Calculated properties

1. β-Ga2O3 (C2/m), Al on Ga's site next to Mg on Ga's site, in its lowest form at each charge: HSE06 (remark: the supercell may bias an open shell's anisotropy; not checked against measurements) minimum eigenvalue of the elastic dipole tensor P(q = +1), electron chemical potential at the VBM (positive for a defect that expands the host) -0.3 eV, intermediate principal value of the elastic dipole tensor (positive = expansive) for charge state +1, Fermi level at the VBM 2.6 eV, largest eigenvalue of the defect force-dipole tensor at charge +1, with the Fermi level at the valence band edge (positive when the defect expands the lattice) 4.2 eV
2. alpha-Al2O3 (R-3c), F on O's site next to La on Al's site, in its lowest form at each charge: r2SCAN (remark: not checked against measurements) minimum eigenvalue of the elastic dipole tensor P(q = -1), electron chemical potential at the VBM (positive for a defect that expands the host) 15.5 eV, intermediate principal value of the elastic dipole tensor (positive = expansive) for charge state -1, Fermi level at the VBM 45.0 eV, largest eigenvalue of the defect force-dipole tensor at charge -1, with the Fermi level at the valence band edge (positive when the defect expands the lattice) 47.2 eV
3. rocksalt magnesium monoxide, substitutional vanadium on the Mg site, in its lowest form at each charge: HSE06 (remark: the supercell may bias an open shell's anisotropy; not checked against measurements) minimum eigenvalue of the elastic dipole tensor P(q = +2), electron chemical potential at the VBM (positive for a defect that expands the host) 1.2 eV, intermediate principal value of the elastic dipole tensor (positive = expansive) for charge state +2, Fermi level at the VBM 2.1 eV, largest eigenvalue of the defect force-dipole tensor at charge +2, with the Fermi level at the valence band edge (positive when the defect expands the lattice) 2.1 eV
4. diamond cubic Si (Fd-3m), N on Si's site next to Sb on Si's site, in its lowest form at each charge: DD-r²SCAN lowest principal elastic dipole moment at charge 0 (positive sign: defect expands the lattice) -14.1 eV, second-largest principal component of the elastic dipole tensor for charge state 0 (positive if the defect expands the lattice) -14.1 eV, elastic dipole tensor, max. principal value (q = 0, > 0 for expansion) 7.8 eV